According to PET-MAD corrected by r2SCAN+rVV10, by classical dynamics, AgVMoS4 (Cmcm) (element: Ag, temperature: 600, vacancies: 0) has a log₁₀ of the 600 K Ag self-diffusivity D* (defect-free lattice, may be an upper limit) of -4.63 log₁₀ of cm²/s, a base-10 logarithm of the silver ion conductivity (or its upper limit) in the pristine crystal at 600 K from molecular dynamics using a DFT-corrected interatomic potential of 0.04 S/cm and an E$_a$ for Ag diffusion (perfect lattice, DFT-corrected MLIP-MD) of 0.19 eV.
At the PET-MAD corrected by r2SCAN+rVV10, by classical dynamics level, AgMo$_2$S$_6$Ta (Cmc2$_1$, No. 36) (element: Ag, temperature: 600, vacancies: 0) shows a log₁₀ of the 600 K Ag self-diffusivity D* (defect-free lattice, may be an upper limit) of -4.53 log₁₀ of cm²/s, a base-10 logarithm of the silver ion conductivity (or its upper limit) in the pristine crystal at 600 K from molecular dynamics using a DFT-corrected interatomic potential of -0.07 S/cm and an E$_a$ for Ag diffusion (perfect lattice, DFT-corrected MLIP-MD) of 0.19 eV.
At the PET-MAD corrected by r2SCAN+rVV10, by classical dynamics level, AgScTe$_2$ (P3m1, No. 156) (element: Ag, temperature: 600, vacancies: 0) shows a log₁₀ of the 600 K Ag self-diffusivity D* (defect-free lattice, may be an upper limit) of -5.95 log₁₀ of cm²/s, a base-10 logarithm of the silver ion conductivity (or its upper limit) in the pristine crystal at 600 K from molecular dynamics using a DFT-corrected interatomic potential of -1.33 S/cm and an E$_a$ for Ag diffusion (perfect lattice, DFT-corrected MLIP-MD) of 0.43 eV.